Calculated properties

tetragonal zinc silicon diarsenide (ZnSiAs2) (P-42c) was studied in r2SCAN, where its magnetization M equals 0.0 μB/atom.
hexagonal ErGaO3 was studied in r2SCAN (remark: 4f moments left out), where its magnetization M equals 0.0 μB/atom.
Within r2SCAN, CdSnP8O22 (P-1) is found to have a magnetization M of 0.0 μB/atom.
Within r2SCAN+U, orthorhombic La2NiO4 (Cmce) is found to have a magnetization M of 0.0 μB/atom.
Within r2SCAN+rVV10, rhombohedral C9F2KSc4Zr6 (R-3m) is found to have a magnetization M of 0.0 μB/atom.
rhombohedral AsSbTe3 (R3m) was studied in rev-vdW-DF2, where its magnetization M equals 0.0 μB/atom.
monoclinic Fe2Mn6V7 (P2/m) was studied in r2SCAN (remark: the magnetic order is undecided), where its magnetization M equals 0.6 μB/atom.
W3OsC2 (P-6m2) was studied in r2SCAN, where its magnetization M equals 0.0 μB/atom.
rhombohedral N9O4Zr12 (R-3m) was studied in r2SCAN, where its magnetization M equals 0.0 μB/atom.
Within r2SCAN+D4, orthorhombic BiCuLiS4Sb (Pmn2_1) is found to have a magnetization M of 0.0 μB/atom.
monoclinic Ba3Ge2Si2Te (Cm) was studied in r2SCAN+rVV10, where its magnetization M equals 0.0 μB/atom.
trigonal Te12Zr7 (P3m1) was studied in r2SCAN, where its magnetization M equals 0.0 μB/atom.
Within r2SCAN, rhombohedral KN2O2ScZr2 (R-3m) is found to have a magnetization M of 0.0 μB/atom.
Within r2SCAN+U+rVV10, Ni2GeMoRe2O14 (P-31c) is found to have a magnetization M of 0.0 μB/atom.
orthorhombic Ba2HfTe4 (Pbam) was studied in r2SCAN+rVV10, where its magnetization M equals 0.0 μB/atom.
Within PBEsol, ZnSnF4 (C2/c) is found to have a magnetization M of 0.0 μB/atom.
monoclinic thorium titanate (ThTi2O6) (C2/c) was studied in r2SCAN, where its magnetization M equals 0.0 μB/atom.
Within r2SCAN, cubic GeTi (P2_13) is found to have a magnetization M of 0.0 μB/atom.
hexagonal ordered W0.5Mo1.5N3 (P6_3/mcm) was studied in r2SCAN, where its magnetization M equals 0.0 μB/atom.
tetragonal Ba2FGdO3 (P4/nmm) was studied in r2SCAN, where its magnetization M equals 0.0 μB/atom.
hexagonal nickel monogermanide (NiGe) (P6_3/mmc) was studied in r2SCAN, where its magnetization M equals 0.0 μB/atom.
Within r2SCAN, hexagonal Ir2Mo4N3 (P6_3/mmc) is found to have a magnetization M of 0.0 μB/atom.
Within r2SCAN+rVV10, tetragonal Bi3IO2SSe (P4nc) is found to have a magnetization M of 0.0 μB/atom.
Ca3C18F2 (Cm) was studied in r2SCAN+rVV10, where its magnetization M equals 0.0 μB/atom.